{"formula": "reaction [Sn(C₃H₄N₂)(H₂O)₃]²⁺ ⇌ [Sn(C₃H₄N₂)(OH)(H₂O)₂]⁺ + H⁺ in aqueous solution", "case": "ligand, in any protonation state: pyrazole", "xc": "ωB97M-V/SMD//B3LYP-D4 with no outer waters and a literature proton hydration energy", "remark": "this method missed its lab check; the method's mean absolute error on like measurements is 4.1 log units", "acidity constant pK_a at 25 °C": -2.1, "standard reaction free energy ΔG° at 25 °C [kJ mol⁻¹]": -12.1}
{"formula": "the aqueous equilibrium [LaF3(H2O)5] ⇌ [LaF3(OH)(H2O)3]⁻ + H2O + H⁺", "xc": "PBE0-D3(BJ)/SMD//B3LYP-D4 with 12 explicit outer waters", "remark": "the same calculation in ωB97M-V/SMD missed its lab check; the method's mean absolute error on like measurements is 2.2 log units", "acidity constant pK_a at 25 °C": 10.6}
{"formula": "the aqueous equilibrium [GeF4(OH)(H2O)]⁻ ⇌ [GeF4(OH)2]²⁻ + H⁺", "xc": "ωB97M-V/SMD//B3LYP-D4 with 12 explicit outer waters", "remark": "this method missed its lab check; the method's mean absolute error on like measurements is 1.6 log units", "acidity constant pK_a at 25 °C": 5.2, "standard reaction free energy ΔG° at 25 °C [kJ mol⁻¹]": 29.9}
{"formula": "aqueous-phase conversion of [SiF₄(OH)]⁻ to [SiF₄(OH)₂]²⁻ that consumes H₂O and liberates H⁺", "xc": "ωB97M-V/C-PCM//B3LYP-D4 with no outer waters and a literature proton hydration energy", "remark": "the same calculation in ωB97M-V/SMD missed its lab check", "acidity constant pK_a at 25 °C": 16.6}